First-principles data

PBEsol predicts that Zn4Te3S [Cm] (+1% uniaxial strain along [010]) has an effective mass of electrons of 0.12 m₀.
vdW-DF-C09 predicts that InNbC2 [P63mc, hexagonal] ((11-20) in-plane biaxial strain of +2.4%, no out-of-plane cell relaxation) (remark: doubtful) has an effective mass of electrons of 0.74 m₀.